Computed values

When the reaction MoCl4* + H* → MoCl3* + HCl* on Mo(321) precovered with 10.8 H per nm² (slab area 1.11 × 10⁻¹⁴ cm² per cell) is calculated with rev-vdW-DF2 (remark: this method missed its lab check on clean surfaces' barriers; the layer rearranges into a higher form than its reference, and a lower one may exist; only an estimate, as no saddle converged; the clean surface's value is doubtful), the E_TS(covered) − E_TS(clean), both relative to the gas phase is 0.72 eV.